Calculations on monoclinic Ga2AlRhO6 (gallium aluminum rhodium oxide) [P21/m, #11] (carriers: electrons) with HSE06 with spin-orbit coupling where it matters, at 300 K yield an n-type DOS effective mass md* at the HSE06 level of 2.82 m₀.

With HSE06 with spin-orbit coupling where it matters, at 300 K, we obtain for monoclinic Be1 O9 Si4 [Cc, #9] an n-type DOS effective mass md* at the HSE06 level of 0.54 m₀.

With HSE06 with spin-orbit coupling where it matters, at 300 K, we obtain for PoO(TeO3) [C2/c] an n-type DOS effective mass md* at the HSE06 level of 1.56 m₀.

With HSE06 hybrid DFT, we obtain for ZnBeSi2N4 [Pmn21] an n-type DOS effective mass md* at the HSE06 level of 0.44 m₀, an electron complexity factor (HSE06) of 1, a HSE06 electron effective mass along the lightest direction of 0.44 m₀, an effective mass m* of electrons along the axis of largest mass from the HSE06 hybrid functional of 0.48 m₀, a smallest HSE06-calculated vertical energy difference between the electron band and the next band near the CB edge of 0.82 eV and an assured electron complexity factor (HSE06) of 1.

Calculations on monoclinic MgAl4O7 (magnesium aluminum oxide) [C2/c, #15] (carriers: electrons) with HSE06 with spin-orbit coupling where it matters, at 300 K yield an n-type DOS effective mass md* at the HSE06 level of 0.41 m₀.

With HSE06 with spin-orbit coupling where it matters, at 300 K, we obtain for B1 beryllium oxide an n-type DOS effective mass md* at the HSE06 level of 1.27 m₀.

Calculations on In3GaO6 [Ia-3] with HSE06 with spin-orbit coupling where it matters, at 300 K yield an n-type DOS effective mass md* at the HSE06 level of 0.23 m₀.

With HSE06 with spin-orbit coupling where it matters, at 300 K, we obtain for monoclinic H2 O4 Si1 Sr1 [Cc, #9] an n-type DOS effective mass md* at the HSE06 level of 0.44 m₀.